DD-RSH-CAM run on rhombohedral TiBaO3, substitutional K on the Ba site (remark: this method missed its lab check) finished: E(+/-) - E_VBM = 1.36 eV, E_CBM - E(+/-) = 3.83 eV
HSEsol run on c-BN, substitutional Mg on the B site, in its lowest form at each charge (remark: not checked against measurements) finished: E(0/-) - E_VBM = 0.57 eV, dε(0/-1)/dP, referenced to the VBM = 1 meV/GPa, ∂(E_CBM − ε(0/-1))/∂P = 2 meV/GPa
r2SCAN run on theta-Al2O3 (C2/m, monoclinic), F–Ga defect pair (F_O–Ga_Al), in its lowest form at each charge (remark: the pair may not be bound; not checked against measurements) finished: E(+/-) - E_VBM = 4.35 eV, dε(+1/-1)/dP, referenced to the VBM = 12 meV/GPa, ∂(E_CBM − ε(+1/-1))/∂P = 33 meV/GPa
r2SCAN run on 4H-SiC, pair made of substitutional B on the C site and substitutional vanadium on the Si site, in its lowest form at each charge (remark: not checked against measurements) finished: E(0/-) - E_VBM = 1.90 eV, dε(0/-1)/dP, referenced to the VBM = 13 meV/GPa, ∂(E_CBM − ε(0/-1))/∂P = -11 meV/GPa
DD-r2SCAN run on monoclinic HfO2, C–Si defect pair (C_O–Si_Hf), on the O site with 4 Hf neighbours at a mean 2.20 Å, net spin 0 μB at charge 0 and 1 μB at charge -1 (remark: it has rearranged away from the named sites; one charge is never the lowest (negative U)) finished: E(0/-) - E_VBM = 3.63 eV, E_CBM - E(0/-) = 2.95 eV
DD-r2SCAN run on diamond cubic Si (Fd-3m, cubic), N–Se defect pair (N_Si–Se_Si), net spin 0 μB at charge +1 and 1 μB at charge 0 (remark: depends on the cell's size) finished: E(+/0) - E_VBM = 1.00 eV, E_CBM - E(+/0) = 0.15 eV
DD-r2SCAN run on hexagonal GeO2, substitutional Mg on the Ge site, net spin 1 μB at charge +1 and 0 μB at charge 0 (remark: it has rearranged away from the named sites; the same atoms are lower as another defect) finished: E(+/0) - E_VBM = 2.94 eV, E_CBM - E(+/0) = 4.89 eV
G0W0 from r2SCAN + r2SCAN relaxation energies run on ordered Hf0.5Zr0.5O2 (P21, monoclinic), Cr interstitial, an ordered alloy (remark: a lower state may be missing; less sure for a partly filled d or f shell; the host's gap may be too narrow; not converged with the cell's size; not checked against measurements) finished: E(-/2-) - E_VBM = 4.83 eV